Crystal & System & Theory & Remark & Result \\
\hline
bare Al(111) & surface Al atom (bonded to 9 Al, and to O of the adsorbate; 0.2 Å above the adsorbate-free surface's top heavy atom) beside intact adsorbed Si(OEt)4, coverage 0.91 per nm² & r2SCAN ΔSCF on r2SCAN+rVV10 geometries & its lab check passed, but had no case like this & core-level Al 2p3/2 binding energy (from the Fermi level, calibrated to one measured line) 73.06 eV; core-level Al 2p3/2 binding-energy shift (relative to the substrate's own line) 0.41 eV; initial-state part of the Al 2p3/2 shift (relative to the substrate's own line) 0.48 eV; final-state (screening) part of the Al 2p3/2 shift (relative to the substrate's own line) -0.07 eV \\
AlN(0001), with three F for every four top Al atoms & surface Al atom (bonded to 3 N, and to P of the adsorbate; 1.7 Å below the adsorbate-free surface's top heavy atom) beside intact adsorbed PH3, coverage 1.00 per nm² & r2SCAN ΔSCF on r2SCAN+rVV10 geometries & its lab check passed, but had no case like this; the slab has an unscreened polarization field; the slab's own field lowers the top's lines by roughly 0.55 eV against the substrate's; its calibration, in a metal, may not carry over; a bond of the surface opens & core-level Al 2p3/2 binding energy (from the vacuum level of the adsorbate-free surface, calibrated to one measured line) 80.05 eV \\
amorphous Al₂O₃ surface with F at an areal density of 7.2 atoms/nm² & surface Al atom (bonded to 3 O and F, and to F of the adsorbate; 3.2 Å below the adsorbate-free surface's top heavy atom) beside reacted F2 (split into 2 × F (on Al)), coverage 0.90 per nm² & PBEsol ΔSCF on r2SCAN+rVV10 geometries & its lab check passed, but had no case like this; one small patch, and a learned potential made the glass; the surface is metastable, as it has a lower form; its calibration, in a metal, may not carry over; other products may be lower & core-level Al 2p3/2 binding energy (from the vacuum level of the adsorbate-free surface, calibrated to one measured line) 81.73 eV \\